Calculated properties

Compound & Symmetry & Case & Method & Remark & Result & lab value \\
\hline
NiSiP$_2$ & C2, No. 5 & - & vdW-DF2 & - & cell volume per atom 18.2 Å^3/atom & - \\
RhRu$_7$ & Cmm2, No. 35 & - & HISS & - & calculated E$_g$ 0.00 eV & - \\
Sn$_3$Ge$_3$Se$_2$Te$_4$ & Cm, No. 8 & - & AM05 & - & calculated E$_g$ 0.28 eV & - \\
GaInS$_2$Te & Cc, No. 9 & - & HSE06 hybrid DFT & - & calculated E$_g$ 2.58 eV & - \\
Mo$_2$NbTa & F-43m, No. 216 & - & r2SCAN meta-GGA & - & mass density 11.62 g cm⁻³; average distance from each atom to its closest neighbor 2.785 Å; cell parameter a 6.432 Å; minimum Mo–neighbor distance d$_{min}$ 2.785 Å & - \\
BeRbBr$_2$Cl & Cmc2$_1$, No. 36 & - & DD-RSH-CAM & - & calculated E$_g$ 7.81 eV & - \\
L10 NiPd & P4/mmm & - & HISS & doubtful: it relaxed to a cell whose proportions differ from the given one's by over 8%; without LO-TO splitting & highest phonon wavenumber at q = 0 (without LO–TO splitting) 225 1/cm & - \\
TlKH$_2$Cl$_4$ & I422, No. 97 & - & r2SCAN meta-GGA & - & static relative permittivity 15.3 & - \\
CaAu2Te2 & P-3m1 & - & optB88-vdW & - & calculated E$_g$ 0.00 eV & - \\
barium pyrovanadate (Ba$_2$V$_2$O$_7$) & C2/m, No. 12 & - & GGA-PBEsol & - & average electronic part of the relative permittivity 3.571; directionally averaged long-wavelength refractive index 1.890 & - \\
SnGe$_6$C & P3m1, No. 156 & - & r2SCAN meta-GGA & - & cell volume per atom 21.5 Å^3/atom & - \\
PdTa & P4/nmm, No. 129 & -1.5% (001) biaxial strain & EAM (force field) & doubtful: it relaxed to a cell whose proportions differ from the given one's by over 8% & cell volume per atom 17.0 Å^3/atom & - \\
Ga$_5$InAs$_6$ & P3m1, No. 156 & - & GFN1-xTB (tight binding) & - & cell volume per atom 24.2 Å^3/atom & - \\
Pd$_4$Mo & R-3m, No. 166 & -1.5% (0001) biaxial strain & MEAM (force field) & without LO-TO splitting & highest phonon wavenumber at q = 0 (without LO–TO splitting) 259 1/cm & - \\
V$_3$ZrTi$_4$C$_4$ & R3m, No. 160 & - & HSE06 hybrid DFT & - & calculated E$_g$ 0.00 eV & - \\
Al$_2$Be$_2$Si$_2$P$_3$N$_3$ & P1, No. 1 & - & HSE06 hybrid DFT & doubtful: it includes the strain energy of another functional's geometry & enthalpy of mixing ΔH$_{mix}$ from the Cc end members BeAlSiN$_3$ and BeAlSiP$_3$ 276.0 meV per atom & - \\
RaCaSe2 & R-3m & - & PET-MAD-S 1.6 (machine-learned potential) & - & formation energy per atom -2.19 eV per atom & - \\
ZnH$_2$CdO$_2$Cl$_2$ & P3m1, No. 156 & - & MACE-MPA-0+D3(BJ) (machine-learned potential) & - & formation energy per atom -1.30 eV per atom & - \\
SnS2 & Pna21 & - & r2SCAN meta-GGA & - & calculated minimum direct band gap 2.244 eV & SnS2 (CdI2 type, P-3m1): smallest direct gap = 2.88 eV (single crystal, forbidden direct transitions, optical absorption) \\
Rh$_3$MgB & P6$_3$/mmc, No. 194 & - & r2SCAN meta-GGA & - & cell parameter a 5.621 Å; lattice constant c 4.834 Å; mass density 8.632 g cm⁻³; average distance from each atom to its closest neighbor 2.217 Å & - \\
Ag$_2$MgGeSe$_4$ & I-4, No. 82 & - & r2SCAN+D3(BJ)-ATM & - & conduction-band effective mass 0.14 m_e & - \\
HgCuAgSiSe$_4$ & I-4, No. 82 & - & DFT-LDA & - & calculated E$_g$ 0.00 eV & - \\
Al$_3$In$_2$As$_3$P$_2$ & Imm2, No. 44 & P = 6 GPa & r2SCANh & - & calculated E$_g$ 1.98 eV & - \\
Ga$_4$PAsSb$_2$ & P3m1, No. 156 & - & AM05 & - & calculated E$_g$ 0.00 eV & - \\